Simulation summary

We ran DFT-r2SCAN on Lu on Hf's site next to Lu on Hf's site in monoclinic HfO2 (P21/c) (net spin 1 μB at charge -1 and 0 μB at charge -2, in a metastable form at charge -2) (remark: one charge is never the lowest (negative U); the pair isn't bound at some charges) and found that its mass-weighted displacement ΔQ between the charge states (-1/-2) is 1.78 amu^½ Å and its largest displacement of an atom between the charge states (-1/-2) is 0.09 Å.

We ran DD-r2SCAN on As on Al's site in alpha-Al2O3 (R-3c) (net spin 0 μB at charge 0 and 1 μB at charge -1) and found that its mass-weighted displacement ΔQ between the charge states (0/-1) is 5.22 amu^½ Å and its largest displacement of an atom between the charge states (0/-1) is 0.56 Å.